formula; system; functional; remark; result
fluorinated m-HfO2(001) with 7.6 bridging F nm⁻², plus 0.9 nm⁻² O → 2 F replacements; recoil ejection of HfF from the surface, single-trajectory MD, 16.03 eV recoil of the whole HfF group along the outward surface normal, 3 Hf-O and 3 Hf-F bonds to the surface, Hf 1.70 Å below the highest atom, 1.06 nm² cell, 0 K, departing fragment including ligands taken along by the kicked atoms and excluding any that broke off; r2SCAN molecular dynamics; may be off, as the trajectory didn't conserve energy well; "restoring (binding) force on the ejecting fragment at 14.47 fs 4.18 eV/Å; restoring (binding) force on the ejecting fragment at 26.7 fs 4.72 eV/Å; restoring (binding) force on the ejecting fragment at 41.57 fs 5.69 eV/Å; restoring (binding) force on the ejecting fragment at 59 fs 5.71 eV/Å; restoring (binding) force on the ejecting fragment at 82.78 fs 4.15 eV/Å; restoring (binding) force on the ejecting fragment at 107.59 fs 2.16 eV/Å"
initially bare Al(111), then modified (added F: 10.9 per nm²); recoil ejection of AlF from the surface, kick along the outward normal to the group AlF as a whole, which has 4 Al-F bonds to the surface and whose Al lies 1.55 Å below the highest atom, 0.83 nm² cell at 0 K, one trajectory after a recoil of 8.323 eV, the departing fragment being the kicked atoms with any ligands that hung on them, less any that have broken away; r2SCAN molecular dynamics; -; "restoring (binding) force on the ejecting fragment at 152.04 fs -1.93 eV/Å; restoring (binding) force on the ejecting fragment at 194.54 fs -1.16 eV/Å"